Simulation summary

Q: What does DFT (PBEsol) give for Ta₂CrSi₆ in C222, no. 21?
A: The calculated band gap is 0.00 eV.

Q: What does DFT (PBEsol) give for MgZnTe₂ in Cm, no. 8?
A: The volume is 30.6 Å³ per atom.

Task: estimate the PW91 result for RuFe₂Ni in P4/mmm, no. 123.
Answer: magnetic moment 1.29 μB per atom

Task: estimate the PET-OMAD-S (machine-learned potential) result for TiTaC in Imma, no. 74.
Answer: bulk modulus 178 GPa